compound & space group & functional & spin magnetic moment μS on the cerium atom [Bohr magnetons] \\
\hline
cerium ruthenium phosphide CeRu4P12 & Im-3 & vdW-DF-cx & 0.00 \\